Task: estimate the GGA-PBE result for a neutral Li monovacancy in LiNbO3-type lithium tantalate (40-atom simulation cell).
Answer: net spin moment of the cell 1 μB and largest spin moment on one atom 0.118 μB

Task: estimate the GGA-PBEsol result for a neutral Ge monovacancy (next to 4 Si) in GeSi2 in P3m1 (36-site supercell, μ_Ge at the Ge-rich limit) (remark: doubtful: it includes the strain energy of another functional's geometry).
Answer: formation energy 1.74 eV

Q: What does BLYP give for the (11-20) surface of Co2AsI in P-6m2 (film 9.0 angstroms in thickness)?
A: The theoretical band gap is 0.00 eV.

Task: estimate the LDA result for a neutral Zr monovacancy in zirconium titanate (ZrTiO4) in I-4m2 (30-atom supercell, elemental reference states) (remark: doubtful: it includes the strain energy of another functional's geometry).
Answer: formation energy 17.01 eV